{"formula": "Si2Cl6* → SiCl2SiCl3* + Cl* step on Ni-terminated δ-Ni2Si (100) (indexed with b < a < c) bearing a precoverage of 22.9 Ni per square nanometre", "case": "1.05 nm² cell", "xc": "rev-vdW-DF2", "remark": "this method missed its lab check on clean surfaces' barriers; the saddle is mainly another motion than the bond's breaking", "activation energy from the adsorbed reactant [eV]": 0.02, "transition-state energy relative to the gas-phase reactant [eV]": -1.18}
{"formula": "the reaction HN(CH3)2* → N(CH3)2* + H* on Co/Si-terminated CoSi2(110)", "xc": "r²SCAN+rVV10//rev-vdW-DF2", "remark": "the same calculation in rev-vdW-DF2 missed its lab check", "activation energy from the adsorbed reactant [eV]": 1.12, "transition-state energy relative to the gas-phase reactant [eV]": -0.25}
{"formula": "the reaction AlI2* → AlI* + I* on Al-terminated Ni2Al3(10-11)", "xc": "RPBE//rev-vdW-DF2", "activation energy from the adsorbed reactant [eV]": 0.14}
{"formula": "the reaction SiH(CH3)3* → SiH(CH3)2* + CH3* on Ru(0001) precovered with 2.5 acac per nm²", "case": "1.59 nm² cell, acac: acetylacetonate", "xc": "RPBE//rev-vdW-DF2", "remark": "the saddle has no imaginary mode on a rigid slab; DFT didn't follow the whole path; an earlier saddle may be higher", "activation energy from the adsorbed reactant [eV]": 1.94}
{"formula": "reaction Al(CH3)2Cl* → Al(CH3)2* + Cl* on Al-terminated RuAl(100) precovered with 1.9 dmbd per nm²", "case": "1.61 nm² cell, dmbd: 2,3-dimethylbutadiene", "xc": "rev-vdW-DF2", "remark": "this method missed its lab check on clean surfaces' barriers; the barrier may be too high, as the path starts above the reactants' lowest state; the saddle has no imaginary mode on a rigid slab", "activation energy from the adsorbed reactant [eV]": 0.77, "transition-state energy relative to the gas-phase reactant [eV]": -0.82}
{"formula": "reaction Ir(C2H4)2(acac)* → Ir(CH3C(O)CC(CH3)O)(C2H4)2* + H* on Ir(211) precovered with 2.2 Si per nm²", "case": "1.82 nm² cell, acac: acetylacetonate", "xc": "RPBE//rev-vdW-DF2", "remark": "an adsorbed state may be short-lived", "activation energy from the adsorbed reactant [eV]": 1.01}
{"formula": "reaction Al(CH3)3* → Al(CH3)2* + CH3* on Al-terminated γ-TiAl(110) precovered with 17.5 F per nm²", "case": "1.37 nm² cell", "xc": "rev-vdW-DF2", "remark": "this method missed its lab check on clean surfaces' barriers; the surface itself rearranges; an adsorbed state may be short-lived; the layer has a lower arrangement that the search missed; the barrier may be too high, as the path starts above the reactants' lowest state; the search may have missed a lower arrangement of the layer; may include a further rebuilding of the surface", "activation energy from the adsorbed reactant [eV]": 0.60}
{"formula": "reaction Ni(CO)4* → Ni(CO)3* + CO* on Ni/Si-terminated NiSi(111) precovered with 2.6 N(CH3)2 per nm²", "case": "1.16 nm² cell", "xc": "optB88-vdW//rev-vdW-DF2", "remark": "the same calculation in rev-vdW-DF2 missed its lab check on clean surfaces' barriers; the layer rearranges into a higher form than its reference, and a lower one may exist", "activation energy from the adsorbed reactant [eV]": 0.40}
{"formula": "CH3NHCH2CH2N(CH3)CH3* → CH3N(CH3)CH2CH2NCH3* + H* on the Al-terminated NiAl(100) surface", "xc": "optB88-vdW//rev-vdW-DF2", "remark": "the same calculation in rev-vdW-DF2 missed its lab check", "activation energy from the adsorbed reactant [eV]": 0.70, "transition-state energy relative to the gas-phase reactant [eV]": -1.46}
{"formula": "H abstraction from CH3CH2OH* forming CH3CHOH* and H* on Rh(111) functionalized with 1.9 acac per nm²", "case": "1.57 nm² cell, acac: acetylacetonate", "xc": "optB88-vdW//rev-vdW-DF2", "remark": "the same calculation in rev-vdW-DF2 missed its lab check on clean surfaces' barriers", "activation energy from the adsorbed reactant [eV]": 0.96, "E_a of the reverse step, with the products adsorbed apart as the reference [eV]": 0.64}
{"formula": "the reaction SiH3Cl* → SiH3* + Cl* on Si-terminated tetragonal WSi2(112) precovered with 4.8 CH3 per nm²", "case": "1.24 nm² cell", "xc": "r²SCAN+rVV10//rev-vdW-DF2", "remark": "the same calculation in rev-vdW-DF2 missed its lab check on clean surfaces' barriers; the barrier may be too high, as the path starts above the reactants' lowest state; the surface itself rearranges; the layer rearranges into a higher form than its reference, and a lower one may exist; DFT didn't follow the whole path", "activation energy from the adsorbed reactant [eV]": 1.75, "E_a of the reverse step, with the products adsorbed apart as the reference [eV]": 1.42, "transition-state energy relative to the gas-phase reactant [eV]": 1.50}
{"formula": "BH3* → BH2* + H* on Mo(321) already carrying 7.2 × 10¹⁴ Br adatoms/cm²", "case": "1.11 nm² cell", "xc": "rev-vdW-DF2", "remark": "this method missed its lab check on clean surfaces' barriers", "activation energy from the adsorbed reactant [eV]": 0.04, "E_a of the reverse step, with the products adsorbed apart as the reference [eV]": 0.53, "coverage-induced shift of the transition-state energy from its clean-surface value, both relative to the gas phase [eV]": 0.47}